At the GGA-PBEsol level, TaNb$_{5}$N$_{6}$ [P$\bar{6}$m2] shows a minimum optical phonon frequency ω$_{min}$ at the Γ point (imaginary modes negative) of 83.71 cm^-1, a phonon-limited basal-plane resistivity at 300 K of 16.89 μΩ-cm, a phonon-limited resistivity along the c axis at 300 K of 17.62 μΩ-cm, an EPC constant λ of 0.191 and an average distance an electron travels between collisions at 300 K of 14.57 nm.
At the SCAN level, Mg4Mn4Sn2SiGe [Imm2] shows an electronic density of states near the Fermi level (within about 0.4 eV) of 0.465 states/eV per atom, a spin polarization P close to the Fermi level of -22.21 % and a maximum atom-resolved spin moment of 3.655 μ_B.
At the GGA-PBEsol level, HfSnSe [P4/nmm] shows a heat of formation of -0.76 eV per atom.
According to SevenNet-0 (machine-learned potential), BaRhAs$_{2}$ [R$\bar{3}$m] (remark: doubtful: it relaxed to a cell whose proportions differ from the given one's by over 8%) has a second-order elastic constant C$_{11}$ of 99.13 GPa, a second-order elastic constant C$_{12}$ of 93.40 GPa, a second-order elastic constant C$_{13}$ of 53.94 GPa, a second-order elastic constant C$_{33}$ of 72.95 GPa and a second-order elastic constant C$_{44}$ of 13.58 GPa.
According to HSE06, K$_{2}$TiTaO$_{6}$ [Fm$\bar{3}$m] has an electronic density of states near the Fermi level (within about 0.2 eV) of 0.397 states/eV per atom, a polycrystalline shear modulus in the Voigt-Reuss-Hill approximation of 112.7 GPa, a Young's modulus E in the Hill approximation of 281.0 GPa, a second-order elastic constant C$_{11}$ of 380.0 GPa, a second-order elastic constant C$_{12}$ of 86.90 GPa and a second-order elastic constant C$_{44}$ of 94.52 GPa.
According to r²SCAN+D3(BJ), monoclinic silicon arsenide has a volume per atom of 22.7 A^3/atom.
According to PET-OMat-S (machine-learned potential), ScCu$_{4}$In [F$\bar{4}$3m] (ε_[001] = +0.8%, uniaxial) has a strain-induced change in total energy of 0.334 meV atom⁻¹ and a tension-positive uniaxial stress of 0.895 GPa.
At the r²SCAN level, Ag2CdI4 [I-42m] shows a volume per atom of 38.5 A^3/atom.
According to r²SCAN, Sn2C3 [I-4m2] has a heat of formation of 1.18 eV per atom.
At the r²SCAN level, Sc2ZnO4 [R3m] (at 8 GPa) (remark: without LO-TO splitting) shows a highest-frequency Γ mode without LO–TO splitting of 706 cm^-1.
At the GGA-PBEsol level, AgInAu [Ima2] (remark: without LO-TO splitting) shows a highest-frequency Γ mode without LO–TO splitting of 202 cm^-1.
According to GGA-PBEsol, Hf2RuN [Immm] has an electronic density of states near the Fermi level (within about 0.2 eV) of 0.798 states/eV per atom, a mean magnitude of the group velocity on the Fermi surface of 2.873 10⁵ m/s, a polycrystalline shear modulus in the Voigt-Reuss-Hill approximation of 80.71 GPa, a Young's modulus E in the Hill approximation of 210.2 GPa, a VRH Poisson's ratio of 0.302 and a longitudinal sound velocity v$_{l}$ (polycrystalline) of 4.705 km/s.